First-principles data

1. BN [F-43m], interstitial Al, in the lowest form on its migration path: DFT (PBEsol) (remark: not checked against measurements) lowest of the three principal elastic dipole components, charge +3, Fermi level pinned to the VBM (positive = lattice dilation) 36.1 eV, intermediate principal value of the elastic dipole tensor (positive = expansive) for charge state +3, Fermi level at the VBM 40.9 eV, maximum eigenvalue of the elastic dipole tensor P_ij for q = +3 and E_F = E_VBM (positive = expansive) 40.9 eV